harmonic transition-state theory on optB88-vdW//rev-vdW-DF2 predicts that bond scission in CH₃OH* yielding CH₃O* + H* on Si-terminated HfSi(210) (axes chosen so that b < c < a) (remark: the same calculation in rev-vdW-DF2 missed its lab check on barriers) has a 200 °C forward rate constant, log10(k/s⁻¹) of 8.8, a 300 °C forward rate constant, log10(k/s⁻¹) of 9.5, a 400 °C forward rate constant, log10(k/s⁻¹) of 10.0, a log10 k_b (s⁻¹ per site, unit coverages) at 300 °C of 2.2 and a reactive sticking coefficient at 300 °C (log10) of 0.0.
harmonic transition-state theory on r²SCAN+rVV10//rev-vdW-DF2 gives the surface reaction CH₃OH_ads → CH₂OH_ads + H_ads on Mo(110) with 6.2 × 10¹⁴ cm⁻² of preadsorbed I (periodic surface cell of 1.12 square nanometres) (remark: the same calculation in rev-vdW-DF2 missed its lab check on clean surfaces' barriers) a 200 °C forward rate constant, log10(k/s⁻¹) of 1.7, a 300 °C forward rate constant, log10(k/s⁻¹) of 3.5, a 400 °C forward rate constant, log10(k/s⁻¹) of 4.8, a log10 k_b (s⁻¹ per site, unit coverages) at 300 °C of 3.8 and a log10(s_r) at 300 °C, with s_r the reactive sticking coefficient without blocking by the layer of -8.3.
harmonic transition-state theory on RPBE//rev-vdW-DF2 gives the reaction Rh(cod)(Cp)* + H* → Rh(cod)* + CpH* on Rh(100) (cod: 1,5-cyclooctadiene) (remark: the path may rise further; only an estimate, as no saddle converged) a 200 °C forward rate constant per site at unit coverages, log10(k/s⁻¹) of 9.8, a 300 °C forward rate constant per site at unit coverages, log10(k/s⁻¹) of 10.2, a 400 °C forward rate constant per site at unit coverages, log10(k/s⁻¹) of 10.4 and a log10 k_b (s⁻¹ per site, unit coverages) at 300 °C of 0.8.
harmonic transition-state theory on optB88-vdW//rev-vdW-DF2 predicts that the cleavage of CH₃CH₂OH* into CH₃CHOH* and H* on the (0001) face of ruthenium predosed with 1.9 chd per square nanometre (1.59 nm² cell, chd: 1,3-cyclohexadiene) (remark: the same calculation in rev-vdW-DF2 missed its lab check on clean surfaces' barriers) has a 200 °C forward rate constant, log10(k/s⁻¹) of 4.9, a 300 °C forward rate constant, log10(k/s⁻¹) of 6.2, a 400 °C forward rate constant, log10(k/s⁻¹) of 7.1 and a log10 k_b (s⁻¹ per site, unit coverages) at 300 °C of 5.4.
harmonic transition-state theory on optB88-vdW//rev-vdW-DF2 gives the reaction CH₃C(CH)CH₂* → CH₃CCH₂* + CH* on Al/Cu-terminated η2-CuAl(001) (axes b < c < a) (remark: the same calculation in rev-vdW-DF2 missed its lab check on barriers) a 200 °C forward rate constant, log10(k/s⁻¹) of -11.6, a 300 °C forward rate constant, log10(k/s⁻¹) of -7.3, a 400 °C forward rate constant, log10(k/s⁻¹) of -4.4 and a log10 k_b (s⁻¹ per site, unit coverages) at 300 °C of -0.8.
harmonic transition-state theory on r²SCAN+rVV10//rev-vdW-DF2 predicts that the conversion of adsorbed RuCl₂(CO)₃ and adsorbed AlCl₃ into adsorbed RuCl(CO)₃ and adsorbed AlCl₄ on Al/Ru-terminated RuAl(110) (remark: the same calculation in rev-vdW-DF2 missed its lab check on barriers; a much lower path may exist; the slab's lower magnetic state isn't used) has a 200 °C forward rate constant per site at unit coverages, log10(k/s⁻¹) of -8.7, a 300 °C forward rate constant per site at unit coverages, log10(k/s⁻¹) of -5.0, a 400 °C forward rate constant per site at unit coverages, log10(k/s⁻¹) of -2.4 and a log10 k_b (s⁻¹ per site, unit coverages) at 300 °C of -6.0.
harmonic transition-state theory on r²SCAN+rVV10//rev-vdW-DF2 gives Co(CO)₃(ads) → Co(CO)₂(ads) + CO(ads) on CoSi₂(111) (Si termination, Co precoverage 2.7 nm⁻²) (periodic surface cell of 1.12 square nanometres) (remark: the same calculation in rev-vdW-DF2 missed its lab check on clean surfaces' barriers; may include the slab's own magnetism) a 200 °C forward rate constant, log10(k/s⁻¹) of 10.9, a 300 °C forward rate constant, log10(k/s⁻¹) of 11.3 and a 400 °C forward rate constant, log10(k/s⁻¹) of 11.5.
harmonic transition-state theory on rev-vdW-DF2 gives the reaction Al(C2H5)3* → Al(C2H5)2* + C2H5* on Al-terminated γ-TiAl(110) precovered with 8.8 CH3 per nm² (periodic surface cell of 1.37 square nanometres) (remark: this method missed its lab check on clean surfaces' barriers; the surface itself rearranges; the layer has a lower arrangement that the search missed; the search may have missed a lower arrangement of the layer; may include a further rebuilding of the surface; the layer is metastable; may be too fast, as any rise to the separated fragments isn't counted) a 200 °C forward rate constant, log10(k/s⁻¹) of -5.4, a 300 °C forward rate constant, log10(k/s⁻¹) of -2.7 and a 400 °C forward rate constant, log10(k/s⁻¹) of -0.8.
harmonic transition-state theory on RPBE//rev-vdW-DF2 predicts that the reaction Al(CH3CH(CH2)CH3)(dmap)* → Al(CH3CH(CH2)CH3)* + dmap* on Al-terminated NiAl(100) (dmap: 1-dimethylamino-2-propoxide) (remark: DFT didn't follow the whole path) has a 200 °C forward rate constant, log10(k/s⁻¹) of 6.8, a 300 °C forward rate constant, log10(k/s⁻¹) of 7.9, a 400 °C forward rate constant, log10(k/s⁻¹) of 8.7 and a log10 k_b (s⁻¹ per site, unit coverages) at 300 °C of 2.9.
harmonic transition-state theory on optB88-vdW//rev-vdW-DF2 gives the reaction Cu(P(CH3)3)(Cp)* → Cu(Cp)* + P(CH3)3* on Al-terminated θ-CuAl2(001) precovered with 2.7 CH3CH(CH2)CH3 per nm² (1.83 nm² cell) (remark: the same calculation in rev-vdW-DF2 missed its lab check on clean surfaces' barriers; the surface itself rearranges; a bond is so stretched that an adsorbate may be little more than its pieces; the layer rearranges into a higher form than its reference, and a lower one may exist; the search may have missed a lower arrangement of the layer; may be too fast, as any rise to the separated fragments isn't counted) a 200 °C forward rate constant, log10(k/s⁻¹) of 8.8, a 300 °C forward rate constant, log10(k/s⁻¹) of 9.5 and a 400 °C forward rate constant, log10(k/s⁻¹) of 10.0.
harmonic transition-state theory on rev-vdW-DF2 predicts that the H abstraction step Ir(N,N′-dimethylacetamidinate)(CO)₂* → Ir(CH₃NC(CH₃)NCH₂)(CO)₂* + H* on iridium(111) at a CH₃ precoverage of 6.2 nm⁻² (1.61 nm² cell, Me-amd: N,N'-dimethylacetamidinate) (remark: this method missed its lab check on clean surfaces' barriers; may be too fast, as any rise to the separated fragments isn't counted) has a 200 °C forward rate constant, log10(k/s⁻¹) of 5.5, a 300 °C forward rate constant, log10(k/s⁻¹) of 6.8, a 400 °C forward rate constant, log10(k/s⁻¹) of 7.7 and a log10(s_r) at 300 °C, with s_r the reactive sticking coefficient without blocking by the layer of -0.1.
harmonic transition-state theory on optB88-vdW//rev-vdW-DF2 gives the reaction Ni(CH2CHCH2)(Cp)* → Ni(CH2CHCH2)* + (Cp)* on Ni-terminated δ-Ni2Si(100) (axes b < a < c) precovered with 22.9 Ni per nm² (periodic surface cell of 1.05 square nanometres) (remark: the same calculation in rev-vdW-DF2 missed its lab check on clean surfaces' barriers; an adsorbate's ring lies on the surface, and has nearly left its metal; an adsorbed state may be short-lived; the program warned about an electronic state; may be too fast, as any rise to the separated fragments isn't counted) a 200 °C forward rate constant, log10(k/s⁻¹) of 9.6, a 300 °C forward rate constant, log10(k/s⁻¹) of 10.1 and a 400 °C forward rate constant, log10(k/s⁻¹) of 10.4.
harmonic transition-state theory on rev-vdW-DF2 gives the reaction Hf(NH3)Br3* → Hf(NH2)Br3* + H* on Hf/N-terminated HfN(100) (remark: this method missed its lab check on barriers; the barrier may be too low, as DFT didn't follow the whole path) a 200 °C forward rate constant, log10(k/s⁻¹) of 10.6, a 300 °C forward rate constant, log10(k/s⁻¹) of 10.9, a 400 °C forward rate constant, log10(k/s⁻¹) of 11.1 and a log10 k_b (s⁻¹ per site, unit coverages) at 300 °C of -4.3.
harmonic transition-state theory on rev-vdW-DF2 predicts that the reaction Ni(acac)2* → Ni(acac)* + acac* on Ni/Si-terminated NiSi(111) precovered with 2.6 Si per nm² (1.54 nm² cell, acac: acetylacetonate) (remark: this method missed its lab check on clean surfaces' barriers; DFT didn't follow the whole path; may be too fast, as any rise to the separated fragments isn't counted) has a 200 °C forward rate constant, log10(k/s⁻¹) of 12.1, a 300 °C forward rate constant, log10(k/s⁻¹) of 12.2, a 400 °C forward rate constant, log10(k/s⁻¹) of 12.3 and a reactive sticking coefficient at 300 °C (log10) of 0.0.
harmonic transition-state theory on r²SCAN+rVV10//rev-vdW-DF2 predicts that the reaction Ti(CH3)2Cp2* → Ti(CH2)(CH3)Cp2* + H* on Si-terminated C54-TiSi2(111) precovered with 2.8 (Cp) per nm² (periodic surface cell of 1.82 square nanometres) (remark: the same calculation in rev-vdW-DF2 missed its lab check on clean surfaces' barriers; the layer rearranges into a higher form than its reference, and a lower one may exist; may be too fast, as any rise to the separated fragments isn't counted) has a 200 °C forward rate constant, log10(k/s⁻¹) of 0.6, a 300 °C forward rate constant, log10(k/s⁻¹) of 2.5 and a 400 °C forward rate constant, log10(k/s⁻¹) of 3.8.
harmonic transition-state theory on r²SCAN+rVV10//rev-vdW-DF2 predicts that C₂H₂* → 2 CH* over N-covered, Si-terminated Mo₃Si(110) at an N density of 11.8 nm⁻² (periodic surface cell of 1.35 square nanometres) (remark: the same calculation in rev-vdW-DF2 missed its lab check on clean surfaces' barriers; the surface itself rearranges; the layer rearranges into a higher form than its reference, and a lower one may exist; the layer has a lower arrangement that the search missed; the layer rearranges into a lower form than its reference; may include a further rebuilding of the surface) has a 200 °C forward rate constant, log10(k/s⁻¹) of 2.3, a 300 °C forward rate constant, log10(k/s⁻¹) of 4.1, a 400 °C forward rate constant, log10(k/s⁻¹) of 5.4 and a log10 k_b (s⁻¹ per site, unit coverages) at 300 °C of -7.2.
harmonic transition-state theory on r²SCAN+rVV10//rev-vdW-DF2 gives the reaction Ni(CH2CHCH2)2* → Ni(CH2CHCH2)* + CH2CHCH2* on Si-terminated NiSi2(111) precovered with 15.6 Ni per nm² (1.15 nm² cell) (remark: the same calculation in rev-vdW-DF2 missed its lab check on clean surfaces' barriers; an adsorbed state may be short-lived; an earlier saddle may be higher) a 200 °C forward rate constant, log10(k/s⁻¹) of 12.1, a 300 °C forward rate constant, log10(k/s⁻¹) of 12.2 and a 400 °C forward rate constant, log10(k/s⁻¹) of 12.4.
harmonic transition-state theory on rev-vdW-DF2 gives the reaction SiH2I2* → SiHI2* + H* on Si-terminated tetragonal MoSi2(112) precovered with 3.6 (Cp) per nm² (periodic surface cell of 1.65 square nanometres) (remark: this method missed its lab check on clean surfaces' barriers; the layer rearranges into a higher form than its reference, and a lower one may exist; the search may have missed a lower arrangement of the layer; the barrier may be too low, as DFT didn't follow the whole path) a 200 °C forward rate constant, log10(k/s⁻¹) of -0.7, a 300 °C forward rate constant, log10(k/s⁻¹) of 1.6, a 400 °C forward rate constant, log10(k/s⁻¹) of 3.2, a log10 k_b (s⁻¹ per site, unit coverages) at 300 °C of 3.1 and a log10(s_r) at 300 °C, with s_r the reactive sticking coefficient without blocking by the layer of -11.9.
harmonic transition-state theory on r²SCAN+rVV10//rev-vdW-DF2 gives the reaction CH₃CH* → CH₃* + CH* on Al-terminated D0₂₃-ZrAl₃(110) (remark: the same calculation in rev-vdW-DF2 missed its lab check on barriers) a 200 °C forward rate constant, log10(k/s⁻¹) of -5.9, a 300 °C forward rate constant, log10(k/s⁻¹) of -2.5, a 400 °C forward rate constant, log10(k/s⁻¹) of -0.2 and a log10 k_b (s⁻¹ per site, unit coverages) at 300 °C of -3.8.
harmonic transition-state theory on optB88-vdW//rev-vdW-DF2 predicts that cleavage of SiH₃CH₃* into SiH₂CH₃* + H* on a NbSi₂(101̄2) slab terminated by Si and pre-covered by 7.8 CH₃O per nm² (periodic surface cell of 1.53 square nanometres) (remark: the same calculation in rev-vdW-DF2 missed its lab check on clean surfaces' barriers; the surface itself rearranges; an adsorbed state may be short-lived; the layer rearranges into a higher form than its reference, and a lower one may exist; the barrier may be far too high, as the top wasn't joined to the reactant; no saddle, as the path falls straight to the products) has a 200 °C forward rate constant, log10(k/s⁻¹) of -3.0, a 300 °C forward rate constant, log10(k/s⁻¹) of -0.7, a 400 °C forward rate constant, log10(k/s⁻¹) of 0.9 and a log10 k_b (s⁻¹ per site, unit coverages) at 300 °C of 8.2.
harmonic transition-state theory on rev-vdW-DF2 predicts that the H-transfer step from adsorbed CH₂CHCH₂ to the Pt(111) surface, CH₂CHCH₂* → CH₂CCH₂* + H* (remark: this method missed its lab check on barriers) has a 200 °C forward rate constant, log10(k/s⁻¹) of 6.3, a 300 °C forward rate constant, log10(k/s⁻¹) of 7.6, a 400 °C forward rate constant, log10(k/s⁻¹) of 8.5 and a log10 k_b (s⁻¹ per site, unit coverages) at 300 °C of 7.7.
harmonic transition-state theory on optB88-vdW//rev-vdW-DF2 predicts that the reaction AlH3(N(CH3)3)* → AlH3* + N(CH3)3* on Al/Ir-terminated IrAl(110) precovered with 6.8 Cl per nm² (periodic surface cell of 1.02 square nanometres) (remark: the same calculation in rev-vdW-DF2 missed its lab check on clean surfaces' barriers; it may split as it lands; may be too fast, as any rise to the separated fragments isn't counted) has a 200 °C forward rate constant, log10(k/s⁻¹) of 5.6, a 300 °C forward rate constant, log10(k/s⁻¹) of 7.1 and a 400 °C forward rate constant, log10(k/s⁻¹) of 8.2.
harmonic transition-state theory on rev-vdW-DF2 predicts that Co(CH₂CHCH₂)(CO)₃* → Co(CH₂CHCH₂)(CO)₂* + CO* on the Co/Si-terminated CoSi(100) surface with 20.5 preadsorbed Co atoms/nm² (periodic surface cell of 1.56 square nanometres) (remark: this method missed its lab check on clean surfaces' barriers; an adsorbed state may be short-lived; it may split as it lands; the barrier may be far too high, as the top wasn't joined to the reactant; no saddle, as the path falls straight to the products; may be too fast, as any rise to the separated fragments isn't counted) has a 200 °C forward rate constant, log10(k/s⁻¹) of 9.4, a 300 °C forward rate constant, log10(k/s⁻¹) of 10.1 and a 400 °C forward rate constant, log10(k/s⁻¹) of 10.6.
harmonic transition-state theory on RPBE//rev-vdW-DF2 gives the splitting of surface-bound CH₄ into surface-bound CH₃ and H on the Al/Co-terminated (110) face of CoAl already carrying 6.6 Al(CH₃) adsorbates per square nanometer (periodic surface cell of 0.91 square nanometres) (remark: the barrier may be too high, as the path starts above the reactants' lowest state) a 200 °C forward rate constant, log10(k/s⁻¹) of -10.9, a 300 °C forward rate constant, log10(k/s⁻¹) of -7.2, a 400 °C forward rate constant, log10(k/s⁻¹) of -4.7 and a log10(s_r) at 300 °C, with s_r the reactive sticking coefficient without blocking by the layer of -20.2.